crystal  space group  case  theory  remark  distance from the Si atom to its nearest neighbour, Hf (charge -4) [Å]  displacement of the Si atom from the lattice site (charge -4) [Å]
ordered Hf₀.₅Zr₀.₅O₂  P1̄  oxygen-site silicon (SiO), chemically ordered alloy, 2i lattice site, neighbour shell of 1 Hf, 2 Zr and 1 O with mean radius 2.20 Å  DD-RSH-CAM  this charge state isn't settled  2.43  1.31